- oxygen vacancy in amorphous InGaZnO4, 168-atom supercell, sample 6: HSE06 (remark: a learned potential made the glass; not checked against measurements; the RPA puts such levels lower in energy) thermodynamic (+2/0) level measured downwards from the conduction band minimum, with the site optimized separately for each charge state -0.25 eV